DFT results

Calculations on Cd3HgTe2S2 (Cm, no. 8) with DFT-HSE06 (remark: doubtful: it includes the strain energy of another functional's geometry) yield an energy relative to the composition-weighted average of Cd3HgTe4 and Cd3HgS4 in their Cm forms of 53.02 meV per atom.